Calculated properties

[B3LYP-D4/C-PCM] second intermediate along the pathway by which H3PO4 breaks the Zr–O bond of Zr(OH)3-OZr(OH)3 (a cluster representing ZrO2) in water, no further explicit waters, etchant at 1 mol/L, a path on which the metal first binds the new group; at this point: with the bond whole and a new group other than water on the metal: interatomic distance r(Zr-O) for the bond to the departing group = 1.985 Å